Calculated properties

Within ωB97X-D3(BJ), gaseous Br2⁻ (doublet, anion of: bromine) is found to have a Hirshfeld charge q(Br) per atom of -0.50 e and a Hirshfeld spin on each Br of 0.50.